Calculated properties

- the reaction Ru(C2H5)Cp(CO)2* → RuCp(CO)2* + C2H5* on Ru(10-11): r2SCAN+rVV10//rev-vdW-DF2 (remark: the same calculation in rev-vdW-DF2 missed its lab check) intrinsic activation energy of the surface step, from the adsorbed reactant 1.04 eV
- the reaction CH3CH2I* → CH3CHI* + H* on Ir(111) precovered with 11.6 F per nm², 1.03 nm² cell: RPBE//rev-vdW-DF2 intrinsic activation energy of the surface step, from the adsorbed reactant 1.27 eV, reverse reaction barrier with respect to separately adsorbed products 0.64 eV, transition-state energy relative to that on the clean surface, both referenced to the gas phase -0.69 eV
- Al(CH<sub>3</sub>)<sub>3</sub>* dissociation into Al(CH<sub>3</sub>)<sub>2</sub>* and CH<sub>3</sub>* on Rh(100): r2SCAN+rVV10//rev-vdW-DF2 (remark: the same calculation in rev-vdW-DF2 missed its lab check; it probably has a faster way to split) intrinsic activation energy of the surface step, from the adsorbed reactant 0.08 eV, transition-state energy relative to the gas-phase reactant -2.78 eV